| Formula | Space group | Method | Shortest interatomic distance [Å] |
|---|---|---|---|
| Mo5Ag | C2/m | r2SCAN meta-GGA | 2.637 |
| Cs2Cd2SPo2 | C2/m | HSE06 hybrid DFT | 2.504 |